Simulation summary

crystal & symmetry & case & method & remark & result \\
\hline
Ni3RuSi8 & Pm-3m & - & optB88-vdW & doubtful & density of states within about 0.4 eV of the Fermi level 0.230 states/eV per atom \\
Nb4C4N & Cm & - & DFT-PBEsol & - & density of states within about 0.4 eV of the Fermi level 0.319 states/eV per atom; energy of mixing from Nb4N5 and Nb4C5 in the I4/m structure -7.338 meV/atom \\
Ti7WC4 & R3m & point defect B_C (next to 6 Ti), on 1 of 8 sublattice sites & DFT-r2SCAN & doubtful: the average over energy may be far from the value at the Fermi level itself, and can even change the other way & density of states within about 0.4 eV of the Fermi level 0.562 states/eV per atom \\
NbO2 (niobium dioxide) & Fddd & - & DFT-PBEsol & - & density of states within about 0.4 eV of the Fermi level 0.256 states/eV per atom \\
Zr3Ti4NbN8 & Pm & point defect S_N (site 3 of 8), 12.5% S-doped & DFT-PBE & - & density of states within about 0.4 eV of the Fermi level 0.375 states/eV per atom \\
Ti3SeS2 & P-6m2 & - & AM05 & - & density of states within about 0.4 eV of the Fermi level 0.372 states/eV per atom \\
CoPd2NiGe4 & Pm & point defect Ga_Ge (site 1 of 4), 12.5% Ga-doped & DFT-PBEsol & - & density of states within about 0.4 eV of the Fermi level 0.338 states/eV per atom \\
PdSe & P63/mmc & - & DFT-r2SCAN & - & density of states within about 0.4 eV of the Fermi level 0.508 states/eV per atom \\
Sn5Ge3Si2 & Cm & Sb substituting for Sn (next to 4 Sn), 1 in 15 & DFT-PBEsol & doubtful & density of states within about 0.4 eV of the Fermi level 0.170 states/eV per atom \\
CaN2 & I4/mmm & neutral Ca vacancy, 24-atom cell & DFT-PBE & - & density of states within about 0.4 eV of the Fermi level 0.468 states/eV per atom \\
WTi3Si4 & Pmm2 & point defect Mn_Ti (site 1 of 3), on 1 of 12 sublattice sites & DFT-r2SCAN & - & density of states within about 0.4 eV of the Fermi level 0.516 states/eV per atom \\
Ag3AsO4 & P-43n & - & PW91 & doubtful & density of states within about 0.4 eV of the Fermi level 0.079 states/eV per atom \\